* α-cristobalite SiO2(101) with 4.9 F per nm², etch step (*O)SiF3 + CF2(g) → SiF3-CF2-*O (CF2 inserting into the Si-O back bond; once the site has reacted with 2 HF), 1.63 nm² cell: r²SCAN+rVV10 (remark: so low a frequency is only rough) lower-bound value of the transition structure's imaginary frequency 147 cm-1
* Si(110) with a monolayer of H (one on each outermost Si atom), etch step Cl2(g) → Cl (on a further H) + Cl (on the site's own Si and its neighbour Si), with the surface's Si-Si (the named bond) and Si-H parted, which frees HCl (the first reaction of Cl2 near the Si-Si chain bond of (*Si)(*SiH)SiCl2; once the site has reacted with 1 HCl), simulation box with 1.25 nm² in-plane area: r²SCAN+rVV10 (remark: so low a frequency is only rough) lower-bound value of the transition structure's imaginary frequency 141 cm-1